Simulation summary

Within DFT (r2SCAN), an O atom (bonded to 1 In, 1 Ga and 2 Zn; 3.64 Å from the defect) at an O vacancy (charge +2; the missing O was bonded to 1 In, 1 Ga and 2 Zn; nearest metals Zn at 1.9 Å, Ga at 2.0 Å, Zn at 2.4 Å, In at 2.5 Å and Ga at 3.2 Å) in amorphous InGaZnO4 (remark: not checked against measurements; a learned potential made the glass; without the cell's charged background, about 0.2 eV higher per unit of positive charge; with the core hole its sign may differ) is found to have an initial-state O 1s binding-energy shift (relative to its element's mean in the defect-free film) of 0.36 eV and an initial-state O 1s binding-energy shift (relative to the same atom without the defect) of -0.30 eV.
Within DFT (r2SCAN), an O atom (bonded to 2 In and 2 Ga; 3.64 Å from the defect) at interstitial H (charge +1; as a hydroxyl; nearest metals In at 2.5 Å, In at 2.6 Å, In at 2.8 Å, In at 2.9 Å and Ga at 3.1 Å) in amorphous In-Ga-Zn-O (In:Ga:Zn = 2:3:1) (remark: not checked against measurements; a learned potential made the glass; without the cell's charged background, about 0.2 eV higher per unit of positive charge; with the core hole its sign may differ) is found to have an initial-state O 1s binding-energy shift (relative to its element's mean in the defect-free film) of 0.34 eV and an initial-state O 1s binding-energy shift (relative to the same atom without the defect) of 0.04 eV.
An O atom (bonded to 2 In and 2 Zn; to 3 In and 2 Zn without the defect; 2.83 Å from the defect) at an O vacancy with one H 2.8 Å away (charge -1; as H on metal; the missing O was bonded to 3 In; the metals nearest to the vacant site are In at 1.4 Å, Zn at 2.0 Å, Zn at 2.4 Å, In at 2.5 Å and Zn at 3.2 Å) in amorphous ternary oxide containing indium and zinc in a mole ratio of 2 to 1 was studied in DFT (r2SCAN) (remark: not checked against measurements; a learned potential made the glass; the structure isn't a minimum in HSE06; it may ionize in a larger cell; metals trap two of the electrons, and in HSE06 such forms are almost never as stable as charge +1; without the cell's charged background, about 0.2 eV higher per unit of positive charge; with the core hole its sign may differ), where its initial-state O 1s binding-energy shift (relative to its element's mean in the defect-free film) equals -0.07 eV and its initial-state O 1s binding-energy shift (relative to the same atom without the defect) equals -0.29 eV.
An O atom (bonded to 3 Ga; 2.95 Å from the defect) at an O vacancy holding one H (charge +1; as H on metal; the missing O was bonded to 3 Ga; nearest metals Ga at 1.8 Å, Ga at 1.8 Å, Ga at 3.3 Å, Ga at 3.4 Å and Ga at 3.4 Å) in amorphous In-Ga-Zn-O (In:Ga:Zn = 1:3:2) was studied in DFT (r2SCAN) (remark: not checked against measurements; a learned potential made the glass; without the cell's charged background, about 0.2 eV higher per unit of positive charge; with the core hole its sign may differ), where its initial-state O 1s binding-energy shift (relative to its element's mean in the defect-free film) equals 0.64 eV and its initial-state O 1s binding-energy shift (relative to the same atom without the defect) equals -0.09 eV.